compound, space group, case, theory, remark, result
Zr5Ru4Ni, P4/mmm, "(110)-oriented surface, d_slab = 4.5 Å", r2SCAN+rVV10, doubtful, "near-Fermi-level density of states (DOS, window half-width ≈ 0.2 eV) 0.623 states/eV per atom"
LaAg2Al2, P4/nmm, "(100)-oriented surface, d_slab = 8.8 Å", HSE06, -, work function φ 3.81 eV
Zr4RuAlC2, P-6m2, "Ge dopant on a C site, 1 in every 8 substituted", HSE06, -, "near-Fermi-level density of states (DOS, window half-width ≈ 0.4 eV) 0.440 states/eV per atom"
NbAu2, P6/mmm, "Re dopant on an Au site, 16.7% Re-doped", r2SCAN+D3(BJ)-ATM, -, "near-Fermi-level density of states (DOS, window half-width ≈ 0.4 eV) 0.746 states/eV per atom"
Pt2Pd4In, C2/m, -, PET-MAD-S 1.6 (machine-learned potential), -, bulk modulus B_0 175 GPa
lithium hexafluoroplumbate(IV), R3, "Ni dopant on a Li site (site 1 of 2), 1 in every 8 substituted", r2SCAN+rVV10, -, substitution energy 2.73 eV
Sc2InN, Cmcm, "(001)-oriented surface, d_slab = 11.2 Å", PBEsol, -, "near-Fermi-level density of states (DOS, window half-width ≈ 0.2 eV) 0.594 states/eV per atom"
NbPt3, -, "(100) film, about 9 Å thick, with Pd for the outermost Pt", HSE06, -, work function φ 4.66 eV